First-principles data

Within rev-vdW-DF2, a two-dimensional crystal of LiO2Cl [P4_2/ncm, tetragonal] (layer count 1) is found to have an ionization energy of 5.40 eV. ZnReF6 [R-3] was studied in DD-RSH-CAM, where its calculated largest energy gap near the Fermi level equals 7.457 eV, its calculated energy gap between occupied and unoccupied states equals 7.457 eV and its highest spin magnetic moment among all atomic sites equals 1.917 Bohr magnetons.